{"compound": "tetragonal HfSiO4", "space_group": "I41/amd", "system": "N-on-O substitution, charge 0, spin 1/2, about Cs symmetry, nucleus: O with 1 Si at 1.62 Å and 2 Hf at 2.11 to 2.26 Å, 2.81 Å from the atom with the most spin, mean of 2 alike", "method": "PBEsol on HSE06 geometries", "remark": "the sign means little, as η is near 1", "¹⁷O quadrupolar coupling constant CQ [MHz]": 2.37}
{"compound": "reaction CoF(OH)(g) + e⁻ → Co(OH)(g) + F⁻(g)", "method": "PBE0-D3(BJ)//ωB97X-D3(BJ)", "remark": "not checked against measurements", "thermochemical threshold at 0 K [eV]": 2.05}
{"compound": "tetragonal Al3Ti", "space_group": "I4/mmm", "system": "D0_22-ordered, no deviation from stoichiometry", "method": "PBEsol + transition-state theory with r²SCAN vibrations", "remark": "the same calculation in r2SCAN missed its lab check on diffusion in compounds; a lower path may exist", "Ea of the formula-unit net-transport diffusivity (not tracer) at 300 °C, ∥ c [eV]": 5.11, "base-10 logarithm of the formula-unit diffusion coefficient for net, non-tracer transport parallel to c, in cm²/s, at 100 °C": -66.9, "base-10 logarithm of the formula-unit diffusion coefficient for net, non-tracer transport parallel to c, in cm²/s, at 300 °C": -42.9, "base-10 logarithm of the formula-unit diffusion coefficient for net, non-tracer transport parallel to c, in cm²/s, at 400 °C": -36.2}
{"compound": "SiCl3OCH3(a) → SiCl2OCH3(a) + Cl(a) on the Si-terminated (10-12) face of NbSi2", "method": "r²SCAN+rVV10//rev-vdW-DF2", "remark": "not checked against measurements", "reaction energy for separately adsorbed reactants and products [eV]": -1.47}